Computed values

Calculations on a neutral H interstitial in SrRh2SiAs (I4mm) (25-atom cell) with DFT (PBEsol) yield a density of electronic states g(E) within roughly 0.4 eV on either side of the Fermi level of 0.521 states/eV per atom.
With SG4, we obtain for the (001) surface of Ba2InO4 (I4/mmm) (19.8 Å film) (remark: doubtful: it includes the strain energy of another functional's geometry) a surface energy of 0.51 J m⁻².
With r²SCAN+SOC, we obtain for a (100) slab of CsCuF₃ (I4/mcm) (6.5 Å slab) (remark: doubtful: it includes the strain energy of another functional's geometry) a surface energy of 0.29 J m⁻².
With HSE06 hybrid DFT, we obtain for a (101) film of HfTiSi (about 10 Å thick (on the ordered crystal's own axes), with Ta for the outermost Ti) a computed band-gap energy of 0.00 eV.
Calculations on Ir substituting for Co (8-fold site) in Fe2Co3 (I4/mmm) (1 in 15) with mBEEF yield a density of electronic states g(E) within roughly 0.4 eV on either side of the Fermi level of 0.436 states/eV per atom, a spin polarisation in the vicinity of the Fermi level of -33.80 %, a total spin magnetic moment of the cell of 54.87 Bohr magnetons and a largest atomic spin magnetic moment of 2.922 Bohr magnetons.
Calculations on Cs2SCl4Br2 (I4/mmm) with WC yield a hole eff. mass (directional harmonic avg.) of 2.387 m0.
Calculations on a two-dimensional (2D) nanosheet of InNbO₃ (R-3) (4 ML) with rVV10 yield an E_vac − E_CBM of 3.38 eV.
Calculations on a (010) slab of Cu₂SiS₃ (Fdd2) (5.5 Å slab) with HSE06 hybrid DFT yield an E_vac − E_CBM of 4.87 eV.
Calculations on V7Co6 (R-3m) with vdW-DF2 yield a density of electronic states g(E) within roughly 0.4 eV on either side of the Fermi level of 1.216 states/eV per atom.
Calculations on a (100) slab of AgCd₂GaSe₄ (I-42m) (15.0 Å slab) with DFT-LDA yield an ionization energy of 5.86 eV.
With SevenNet-l3i5+D3(BJ) (machine-learned potential), we obtain for a two-dimensional (2D) nanosheet of Sb₂SeTe₂ (C2/m) (1L nanosheet) a formation enthalpy of -0.11 eV/atom.
Calculations on a (11-20) slab of PdSn (P6₃/mmc) (6.1 Å slab) with HSE06 hybrid DFT yield a computed band-gap energy of 0.00 eV. Experimentally, bulk PdSn (B31, Pnma) has a band gap of 0 eV (a metal, no gap).
With HSE06 hybrid DFT, we obtain for I substituting for Se (site 2 of 2) in Pb7S3Se2Te2 (P1) (1 in 4) a computed largest energy gap near the Fermi level of 0.909 eV and a computed gap between the highest occupied and lowest unoccupied levels of 0.000 eV.
Calculations on a (110) slab of Y₅Ag (P4/mmm) (5.0 Å slab) with r2SCAN meta-GGA yield a ⟨dNN⟩ of 3.147 Å, a film thickness (nucleus to nucleus) of 2.407 Å and a shortest interatomic distance of 2.942 Å.
With HSE06 hybrid DFT, we obtain for SrSc2TiO6 (Pmn21) a lattice parameter a of 7.842 Å, a unit cell dimension b of 5.639 Å and a c-axis length of 5.358 Å.
With BEEF-vdW, we obtain for a neutral Auᵢ center in Au₁₂AgZn₃ (P4/mmm) (32 atoms per supercell) (remark: doubtful) a density of electronic states g(E) within roughly 0.4 eV on either side of the Fermi level of 0.265 states/eV per atom.
Calculations on a (010) slab of MgMnF₄ (C2/c) (10.8 Å slab) with DFT (PBEsol) yield a largest atomic spin magnetic moment of 4.331 Bohr magnetons.
Calculations on a neutral V_S center in MgZnSSe (P6₃mc) (32 atoms per supercell) with HSE06 hybrid DFT yield a computed largest energy gap near the Fermi level of 2.548 eV and a computed gap between the highest occupied and lowest unoccupied levels of 2.548 eV.
Calculations on the (11-20) surface of InSnSb (R3m) (4.2 Å film) with DFT (PBEsol) yield a surface energy of 0.42 J m⁻².
Calculations on a (010) slab of FeRhS₄ (P2₁/c) (11.0 Å slab) with HSE06 hybrid DFT (remark: doubtful) yield an ionization energy of 5.34 eV.
Calculations on a neutral V_Au center in AuCu₃ (I4/mmm) (Cu-rich limit, 32-atom supercell) with r2SCAN meta-GGA yield a ΔEf of 1.48 eV.
With RS-DDH, we obtain for Hf substituting for Ta in Y3TaO7 (Cmcm) (1 in 4) (remark: doubtful) a total spin magnetic moment of the cell of 1 Bohr magnetons.
With HSE06 hybrid DFT, we obtain for La₃Ni₃Au₃Sn₅Sb (P1) (close dopant pair) a density of electronic states g(E) within roughly 0.4 eV on either side of the Fermi level of 0.326 states/eV per atom.
Calculations on the (010) surface of InBNP (Cm) (7.5 Å film) with HSE06 hybrid DFT yield an ionization energy of 5.07 eV.
With r2SCAN meta-GGA, we obtain for the (100) surface of MoPtNi2 (I-4m2) (3.6 Å film) a ⟨dNN⟩ of 2.433 Å, a film thickness (nucleus to nucleus) of 2.186 Å and a shortest interatomic distance of 2.385 Å.
Calculations on a neutral V_Zn center (next to 2 Ni and 9 Zn) in NiZn₆ (Cmcm) (28 atoms per supercell) with DFT-LDA yield a density of electronic states g(E) within roughly 0.4 eV on either side of the Fermi level of 0.314 states/eV per atom.
Calculations on a (101) slab of Au₅Ag₄Zn (P4/mmm) (11.4 Å slab) with r2SCAN meta-GGA (remark: doubtful) yield a density of electronic states g(E) within roughly 0.2 eV on either side of the Fermi level of 0.309 states/eV per atom.
Calculations on a Ta_Ca center (site 2 of 2) in two-layer pseudowollastonite (CaSiO₃) (C2/c) (site fraction 1/6) with WC yield a computed largest energy gap near the Fermi level of 4.168 eV and a computed gap between the highest occupied and lowest unoccupied levels of 0.051 eV.
Calculations on a Lu_Hf center in Ba₃Hf₂O₇ (I4/mmm) (site fraction 1/4) with SCAN (remark: doubtful) yield a total spin magnetic moment of the cell of 0.956 Bohr magnetons.
Calculations on a (11-20) slab of MgCdZnSe₃ (P3m1) (8.3 Å slab) with TASK yield an ionization energy of 6.19 eV.
Calculations on TaV5C4 (C2/m) with r2SCAN meta-GGA yield a lattice parameter a of 12.82 Å, a unit cell dimension b of 2.959 Å, a c-axis length of 5.934 Å, a theoretical density of 7.428 g/cm³, a ⟨dNN⟩ of 2.030 Å and a conventional unit cell angle β of 106.1 deg.
Calculations on a two-dimensional (2D) nanosheet of Ta₂BSe₂ (R-3m) (1L nanosheet) with HSE06+D3(BJ) yield a computed band-gap energy of 0.00 eV.